Calculated properties

Calculations on Ag2MnF6 (#12) with HSE (remark: doubtful: it includes the strain energy of another functional's geometry) yield a formation energy of -1.90 eV atom⁻¹.
Calculations on NbSn2Se2S4 (#12) ((001) in-plane biaxial strain of +1.5%) with r2SCAN+D3(BJ) yield a volume of 24.0 Å^3/atom.
With SevenNet-0+D3(BJ) (machine-learned potential), we obtain for Zn4S2SeTe (#156) (-2% strain applied along the [0001] axis) a strain energy of 2.223 meV per atom and a tension-positive uniaxial stress of -1.571 GPa.
Calculations on VGe2 (#139) with WC yield a computed energy band gap of 0.00 eV.
Calculations on CsInS2 (R-3m) (on the lattice of CsScS2) with r2SCAN0 yield a computed energy band gap of 4.06 eV.
With MACE-MPA-0 (machine-learned potential), we obtain for ZrCo3Ge4 (#6) a formation energy of -0.25 eV atom⁻¹.
Calculations on NiCo2TiO6 (#146) with r²SCAN yield a largest on-site spin moment of 2.777 μ_B.
With HSE, we obtain for Hg4P2BrCl (#82) a computed energy band gap of 1.58 eV.
Calculations on ScTi2Cr3 (#123) ((001) in-plane biaxial strain of +3.6%) with SevenNet-l3i5 (machine-learned potential) yield a strain energy of 19.87 meV per atom and a direction-averaged in-plane stress σip (positive for tension) of 5.569 GPa.
Calculations on Ti4CN (#65) (lattice fixed to that of Hf4CN) with GGA-PBEsol yield a mean density of states in a window of roughly ±0.2 eV centred on EF of 0.734 states/eV per atom.
With r²SCAN, we obtain for Cr4Mo3 (#12) ((001) in-plane biaxial strain of +0.75%) a R(589 nm) of 64.46 %, a real part of the complex refractive index at 589 nm of 4.255, a k (589 nm) of 4.502, a real part of the complex refractive index at 193 nm of 0.803 and a k (193 nm) of 2.897.
Calculations on CsRb3P2I10 (Pmm2) with r²SCAN yield a volume of 46.3 Å^3/atom.
Calculations on Nb10FeCo (I4/mmm) with PBEsol+DMFT yield a largest screened d-shell local moment in the paramagnetic phase of 0.583 μ_B, a largest unscreened (instantaneous) d-shell local moment of 1.932 μ_B and an effective mass enhancement of 1.258.
Calculations on VNi7 (#187) with MEAM (force field) yield a bulk modulus B of 183 GPa.
Calculations on Al3BAs3Sb (#38) (-3% strain applied along the [001] axis) with PET-OMat-S (machine-learned potential) yield a volume of 22.2 Å^3/atom.
Calculations on ZrNiGe (#62) (+1% strain applied along the [100] axis) with r²SCAN yield a computed energy band gap of 0.00 eV.